## ordered Sn0.125Si0.875 in Pm, ε_biax = +1% in the (001) plane
B3PW91 results
calculated Eg: 1.1 eV

## MgNaHBr2 in P2/m
PW91 results
calculated Eg: 3.7 eV

## MoReS2Se2 in R3m
PBE+D3(BJ) results
calculated Eg: 0.0 eV

## Ag3Sb in P-6m2
PBE+D3(BJ) results
calculated Eg: 0.0 eV
expt.: Ag3Sb (phase not stated): band gap = 0 eV (metallic, no gap)

## InGaAl4P6 in C222, +1.5% uniaxial strain along [010]
PBEsol results
calculated Eg: 1.4 eV

## Al3PN2 in Cmc2_1
HSE06@PBE results
calculated Eg: 3.5 eV

## ferric bromide in R-3, (0001)-plane biaxial strain: +2.4%, cell clamped out of plane
rVV10 results
calculated Eg: 0.4 eV

## Zn2MgCd3O6 in P31m, +1% strain applied along the [11-20] axis
PBEsol results
calculated Eg: 0.3 eV

## GeSi5 in Pmma, at 3 gigapascals
HSEsol results
calculated Eg: 1.1 eV

## Zn2SSe in R3m, +2.4% uniaxial strain along [0001], other dimensions held
PBE0@PBE results
calculated Eg: 3.1 eV

## Zr2BiNaO6 in P4/mmm, at the lattice parameters of NaBiTi2O6
PBEsol results
calculated Eg: 2.3 eV

## ordered Hf0.5Zr0.5O2 in Cmmm
PBE0@PBE results
calculated Eg: 6.4 eV

## Al6PAs4Sb in R3
PBE+D3 results
calculated Eg: 1.5 eV

## ScSbSe2Te, sheet
HSE06 results
calculated Eg: 1.0 eV

## PbSb2O6-type calcium metaantimonate in P-31m
HSE06@PBE results
calculated Eg: 4.6 eV
expt.: band gap = 3.6 eV (layered structure)

## Ti2ZrO in Cmmm, strained +3.6% in shear between [001] and [100]
PBE results
calculated Eg: 0.0 eV